| formula | system | functional | remark | vibrational frequency in the harmonic approximation [cm-1] |
|---|---|---|---|---|
| α-cristobalite SiO2(101) with 4.9 single silanols per nm² | band of the wag of CH2 bonded to two C (mixed with the twist of CH2 bonded to two C; C-C stretch of CH2 bonded to two C; the lower in wavenumber of 2 such; one mode per cell) at the reacting site after the step Ru(chd)(CO)3 → Ru(chd)(CO)2* + CO (chd = 1,3-cyclohexadiene), 1.6 nm² cell | r²SCAN+rVV10 | such values missed their lab check in r2SCAN+rVV10; the product may have lower forms | 1273 |
| β-Si3N4(0001) with NH2 and NH coverages of 6.0 and 6.0 nm⁻² | band of the bend of NH bonded to two Si (mixed with the antisymmetric Si-N stretch of NH bonded to two Si; one mode per cell) at the reacting site after the step N-H* + Hf(OMe)4 → N-Hf(OMe)3* + MeOH, 1.5 nm² supercell | DFT (PBEsol) | such values missed their lab check in r2SCAN+rVV10; the product may have lower forms | 1113 |